Simulation summary

formula & symmetry & case & functional & result \\
\hline
Ca$_{2}$Pd$_{4}$AlGe$_{3}$ & P$\bar{4}$m2 & V$_{Pd}^{0}$ center (site 3 of 3), periodic cell with 30 atoms & r²SCAN+SOC & electronic density of states near the Fermi level (within about 0.4 eV) 0.483 states/eV per atom \\
Cr$_{4}$BiSe$_{8}$ & R$\bar{3}$m & Fe$_{Cr}$ center (site 1 of 2), 1-in-8 replacement & DFT-PBEsol & electronic density of states near the Fermi level (within about 0.4 eV) 0.599 states/eV per atom; spin polarization P close to the Fermi level 39.22 %; M$_{tot}$ per cell 22.49 Bohr magnetons; largest local magnetic moment (spin contribution) 2.950 Bohr magnetons \\
MoPt$_{4}$ & I4/mmm & - & WC & electronic density of states near the Fermi level (within about 0.4 eV) 1.044 states/eV per atom \\
Hf$_{4}$IrZn$_{3}$ & Pmmm & Zn$_{Hf}^{0}$ center (next to 8 Zn), periodic cell with 32 atoms & DFT-r2SCAN & electronic density of states near the Fermi level (within about 0.4 eV) 0.481 states/eV per atom \\
6H-BaFeO$_{3}$ & P6$_{3}$/mmc & V$_{O}^{0}$ center (site 1 of 2), periodic cell with 30 atoms & DFT-HSE06 & electronic density of states near the Fermi level (within about 0.4 eV) 0.007 states/eV per atom; M$_{tot}$ per cell 22 Bohr magnetons; largest local magnetic moment (spin contribution) 4.047 Bohr magnetons \\
Hf$_{3}$Zr$_{3}$GaBi$_{2}$ & P$\bar{6}$2m & - & DFT-r2SCAN & electronic density of states near the Fermi level (within about 0.4 eV) 0.390 states/eV per atom; modulus of rigidity (Hill average) 59.15 GPa; Young's modulus (Voigt–Reuss–Hill average) 151.0 GPa; c$_{11}$ 200.1 GPa; c$_{12}$ 81.52 GPa; c$_{13}$ 76.06 GPa \\
Ru$_{2}$CoAl$_{3}$ & P4/nmm & Ru$_{Al}^{0}$ center (8-fold site), periodic cell with 24 atoms & DFT-PBEsol & electronic density of states near the Fermi level (within about 0.4 eV) 0.636 states/eV per atom; spin polarization P close to the Fermi level 0.09 %; largest local magnetic moment (spin contribution) 0.986 Bohr magnetons \\
Mg$_{11}$YCu & C2/m & Li$_{Mg}$ center (next to 1 Cu, 9 Mg and 2 Y), 4.55% Li-doped & DFT (LDA) & electronic density of states near the Fermi level (within about 0.4 eV) 0.457 states/eV per atom \\
TiTaWRu & P4mm & Mn substituting for Ti, 1 in 8 & r²SCAN+rVV10 & electronic density of states near the Fermi level (within about 0.4 eV) 0.573 states/eV per atom; spin polarization P close to the Fermi level 8.83 %; M$_{tot}$ per cell 2.406 Bohr magnetons; largest local magnetic moment (spin contribution) 3.185 Bohr magnetons \\
4Hb-TaS2 & P63/mmc & Pt substituting for Ta (site 1 of 2), 1 in 12 & HSE06+D3(BJ) & electronic density of states near the Fermi level (within about 0.4 eV) 0.371 states/eV per atom \\
Mg$_{5}$Y$_{6}$Bi & Immm & - & HISS & electronic density of states near the Fermi level (within about 0.4 eV) 0.586 states/eV per atom \\
In$_{5}$N$_{3}$P$_{2}$ & R3m & V$_{P}^{0}$ center (site 1 of 2), periodic cell with 30 atoms & r²SCAN+SOC & electronic density of states near the Fermi level (within about 0.4 eV) 0.128 states/eV per atom \\
B1 scandium monosulfide & - & Ta$_{Sc}$ center, 1-in-16 replacement & DFT-HSE06 & electronic density of states near the Fermi level (within about 0.4 eV) 0.440 states/eV per atom \\
Rh$_{3}$CuAl$_{4}$ & Pmmm & Al$_{Cu}^{0}$ center, periodic cell with 32 atoms & DFT-r2SCAN & electronic density of states near the Fermi level (within about 0.4 eV) 0.298 states/eV per atom \\
A15 V$_{3}$Ni & - & In$_{Ni}$ center, 1-in-8 replacement & HSE12s & electronic density of states near the Fermi level (within about 0.4 eV) 0.825 states/eV per atom \\
CaMg8Y3 & P3m1 & neutral C interstitial, 36-atom cell & DFT-HSE06 & electronic density of states near the Fermi level (within about 0.4 eV) 0.647 states/eV per atom \\